Computed values

Co1 Fe1 Nd2 O6 [P4/mmm] (at 5 GPa) was studied in PBEsol, where its magnetic moment equals 0.99 μB/atom.
Within r2SCANh, BaMnAs2 [I4/mmm] (at 1.5 GPa) is found to have a magnetic moment of 0.00 μB/atom.
CsCo2Se2 [I4/mmm] was studied in PBEsol, where its magnetic moment equals 0.35 μB/atom.
Within LDA, Au1 Ir1 Ni6 [P4/mmm] is found to have a magnetic moment of 0.22 μB/atom.
D019 MoCo$_3$ was studied in LDA, where its magnetic moment equals 0.00 μB/atom.
Within optB88-vdW, CaCuO2 [Pmmn] (remark: doubtful: it relaxed to a cell whose proportions differ from the given one's by over 8%) is found to have a magnetic moment of 0.00 μB/atom.
Within M05-2X, C1 F1 Gd1 N2 [Cmcm] is found to have a magnetic moment of 1.40 μB/atom.
Within r²SCAN, IrCo3Ni [Imm2] (+2% biaxial strain in the (010) plane, other dimensions held) is found to have a magnetic moment of 0.00 μB/atom.
Al3 Ce1 In5 Pd2 [Cm] ((100) in-plane biaxial strain of +3%, no out-of-plane cell relaxation) was studied in PBEsol, where its magnetic moment equals 0.09 μB/atom.
RbMnCl$_3$ (rubidium manganese trichloride) [P4/mbm] (120° spiral magnetic order) was studied in HSE06, where its magnetic moment equals 0.00 μB/atom.
Within AM05, YMn3Al3GaO12 [R-3] (spins up-up-down) is found to have a magnetic moment of 0.20 μB/atom.
Ga1 Mn3 [Pmm2] was studied in LDA, where its magnetic moment equals 2.05 μB/atom. Experiment gives Ga1 Mn3 (D022, I4/mmm) a saturation moment per atom of 0.26 μB.